Calculated properties

formula & space group & system & theory & calculated band-gap energy [eV] & expt. \\
\hline
La$_{2}$Sc$_{2}$SnSi & I4mm & - & GGA-PBE & 0.00 & - \\
ThPd$_{2}$Si$_{2}$ & I4/mmm & (001)-plane biaxial strain: +0.8% & AM05 & 0.00 & - \\
TiSn$_{3}$S$_{8}$ & Pm & - & DFT-LDA & 0.00 & - \\
GeTe2 & P3221 & - & PBE+SOC & 0.00 & GeTe2 (phase not stated): optical gap = 0.81 eV (film, annealed at 120 °C, partly crystallised, Tauc plot) \\